crystal  symmetry  case  functional  remark  density of states within about 0.2 eV of the Fermi energy [states/eV per atom]
SrCaHfAlO6  F-43m  -  PBE  -  0.457
Ga4N3P  P3m1  -  PBEsol+SOC  -  0.054
PbSiSe3  R3m, rhombohedral  -0.8% biaxial strain in the (0001) plane  LDA  -  0.208
IrPtGa6  P-6m2, hexagonal  at 4 GPa  PBEsol  -  0.345
CsCl-type cobalt monoaluminide  -  at 10 GPa  BLYP  -  0.425
Ge2C3  R3m, rhombohedral  -0.75% biaxial strain in the (0001) plane  LDA  -  0.126
TiSi (titanium monosilicide)  Cmmm, orthorhombic  +2.4% biaxial strain in the (100) plane, other dimensions held  r2SCAN  -  0.539
FeCoPt2B4  Pm  -1.6% biaxial strain in the (100) plane  LDA  doubtful: the average over energy may be far from the value at the Fermi level itself, and can even change the other way  0.235